Simulation summary

formula; system; method; remark; result
Si(100) 2×1 with both atoms of every dimer bearing one Cl; "etch step (*Si)GeCl3 → *SiCl + GeCl2(g) (GeCl2 leaving; once the site has reacted with 2 Cl2; Ge in place of the reacting Si atom), 1.18 nm² surface cell"; transition-state theory on r2SCAN+rVV10; "this method missed its lab check on barriers; includes the strain of a crowded layer"; "decadic logarithm of the reaction rate constant in s⁻¹ for an intermediate passing over the barrier at 25 °C 8.3; decadic logarithm of the reaction rate constant in s⁻¹ for an intermediate passing over the barrier at 250 °C 10.2; decadic logarithm of the reaction rate constant in s⁻¹ for an intermediate passing over the barrier at 600 °C 11.2"
otherwise bare Ge(001)-(2×1); "reaction BH2* → BH* + H* (decomposition of an adsorbed fragment; the group's H moves to a surface Ge atom that is three or more bonds from its site, and its B atom bonds to a surface Ge atom that is two bonds from its site) at the two atoms of one dimer (Ge-BH2 and Ge-H), 2.56 nm² surface cell"; transition-state theory on r2SCAN+rVV10; "this method missed its lab check on barriers; a state with two lone dangling bonds may have a lower, spin-polarized form; the surface rearranged as it relaxed"; "lg(k/s⁻¹) at 300 °C -3.4; lg(k/s⁻¹) at 400 °C -0.9; lg(k/s⁻¹) at 500 °C 0.9"